1. orthorhombic Ca1 Ga1 Ge1 (space group Pnma, no. 62): DFT (r2SCAN) 450 nm reflectance 54 %, 550 nm reflectance 51 %, 633 nm reflectance 51 %, 650 nm reflectance 50 %
2. CaLaGa3 (space group Cmcm): DFT (r2SCAN) magnitude of the La quadrupole coupling constant 15.0 MHz, highest La NQR frequency 3.21 MHz
3. monoclinic Ag1 Co3 Ni1 O8 (space group C2/m, no. 12): r2SCAN+U occupation n_2p per O atom 4.9, occupied O 2p band center relative to the valence band maximum -3.77 eV
4. LaMgRhSn2 (space group P4/nmm): DFT (r2SCAN) magnitude of the Mg quadrupole coupling constant 3.15 MHz, highest Mg NQR frequency 0.945 MHz, main component Vzz of the EFG tensor at Rh -2.55 ×10²¹ V/m², η of the EFG at Rh 0.00
5. Pt2Si (space group I4/mmm): DFT (r2SCAN) density of electronic states at εF 0.23 per eV per atom
6. cubic Ir1 O6 Ra2 Zn1 (space group Fm-3m, no. 225): hybrid DFT (HSE06) calculated band-gap energy 1.83 eV
7. monoclinic Dy1 Na3 Tb2 Te6 (space group C2/m, no. 12): r2SCAN+rVV10 E(VB) − E(VB−1) 0.00 eV
8. rhombohedral La1 Mg3 Sb3 (space group R-3, no. 148): r2SCAN+rVV10 average La Bader charge 1.63 e, average Mg Bader charge 1.55 e, average Sb Bader charge -2.09 e